First-principles data

## Ta7Ru (Im-3m)
HSE12s results
lowest Γ-point phonon frequency excluding acoustic modes (imaginary reported as negative): 74.72 1/cm

## UCoGa5 (P4/mmm), +1.5% biaxial strain in the (001) plane, other dimensions held
TM results
theoretical band gap Eg: 0.00 eV
measured: unstrained UCoGa5 (P4/mmm): band gap 0 eV (a metal, no gap)

## CBrN (R3m)
r2SCAN+D3(BJ) results
mean atomic volume: 21.7 Å3/atom

## ZnSe (P63mc), uniaxially strained by -2.4% along [11-20]
GGA-PBEsol results
remark: doubtful
mean clamped-ion dielectric constant: 7.404
long-wavelength index of refraction (isotropic average): 2.721
measured: unstrained ZnSe (F-43m): refractive index 2.66 (wavelength given as 500-600 nm); unstrained ZnSe (phase not stated): electronic permittivity 5.9 (optical dielectric constant)

## YPtAlGe (Cmcm), -3% biaxial strain parallel to (001)
BEEF-vdW results
density of states within about 0.2 eV of the Fermi energy: 0.456 states/eV per atom
strain energy Es: 18.51 meV atom⁻¹
average in-plane stress (σxx + σyy)/2 (tensile > 0): -5.184 GPa

## Ti5Sb (Cmmm)
MACE-MPA-0 (machine-learned potential) results
remark: doubtful: it relaxed to a cell whose proportions differ from the given one's by over 8%
bulk modulus K: 104 GPa

## MgCu2SiSe4 (I-42m)
GGA-PBEsol results
remark: without LO-TO splitting
highest optical phonon frequency at Γ: 404 1/cm

## Mg2Ga2O2Se3 (P-3m1)
optPBE-vdW results
elastic stiffness constant C44: 9.67 GPa
ν (Hill average): 0.354